Formula & Space group & System & expt. & Method & Remark & Result \\
\hline
Ge$_{5}$TeSe$_{4}$ & C2/m & no spin & - & r²SCAN+rVV10 & - & volume per atom 24.8 Å³ per atom \\
CrScSr$_{3}$O$_{6}$ & R$\bar{3}$c & - & - & r2SCAN & - & computed energy band gap 2.80 eV \\
Fe$_{2}$YSi$_{2}$ & I4/mmm & (001) face & - & r2SCAN & - & surface energy 1.99 J/m² \\
AlInCu$_{2}$SeS$_{3}$ & P1 & - & - & r2SCAN & - & bulk modulus B 76 GPa \\
LTT CoLa$_{2}$O$_{4}$ & - & - & CoLa2O4 (phase not stated): ordered moment = 2.9 μB (single crystal, for Co, same in both magnetic phases, not corrected for zero-point reduction, neutron diffraction) & r2SCAN & - & max. atomic moment 2.38 Bohr magnetons; magnetization 0.00 T; FM stabilisation energy against the most favourable competing order -101 meV per magnetic atom \\
Sc$_{3}$BO$_{6}$ & Pnma & (101) face & - & r2SCAN & - & surface energy 1.49 J/m² \\
U$_{2}$O$_{2}$Se & P$\bar{3}$m1 & (01$\bar{1}$1) face & - & r2SCAN & on (01−11), next to U & ΔE‡_diss(H$_{2}$*, r²SCAN) 0.91 eV; H$_{2}$ dissociation barrier starting from the gas-phase molecule at the r2SCAN level 0.801 eV; E$_{FS}$(H$_{2}$ dissociation, adjacent fragments, r²SCAN) -0.31 eV; r2SCAN TS energy for H$_{2}$ dissociation relative to the gas-phase molecule and clean surface 0.80 eV \\
Ti3PdZn2 & P4mm & - & - & r2SCAN & - & bulk modulus B 137 GPa \\
FeNi4 & I4/m & (121) surface & FeNi4 (Fm-3m): work function = 5 eV & r2SCAN & - & work function Φ 4.97 eV \\
ZrNbC2 & R-3m & interstitial B & - & r2SCAN & - & single-atom boron binding energy in the host -2.10 eV; relaxation volume of one B interstitial 7.7 Å³; total magnetic moment of the cell with one extra B atom relative to the pristine cell 0.00 Bohr magnetons \\
AlCo$_{2}$Si$_{2}$ & P$\bar{3}$m1 & neutral Co monovacancy, Co-rich & - & r2SCAN & - & energy of formation 1.11 eV \\
GaHf$_{4}$N$_{2}$ & P6$_{3}$/mmc & (10$\bar{1}$1) face & - & r2SCAN & - & work function Φ 3.81 eV \\
Fe$_{53}$Mn & R32 & - & - & r2SCAN & the magnetic order is undecided & net spin moment 2.79 μB/atom \\
Tl$_{2}$MoO$_{4}$ (thallium(I) molybdate) & C2 & - & - & r²SCAN+rVV10 & - & modulus of elasticity in shear 12 GPa; Young's modulus E 32 GPa \\
Li2BaS2 & P-3m1 & - & - & r2SCAN & - & modulus of elasticity in shear 27 GPa; Young's modulus E 66 GPa \\
AgAsSe$_{3}$F$_{6}$ & C2/m & (021) face & - & r²SCAN+rVV10 & - & surface energy 0.27 J/m² \\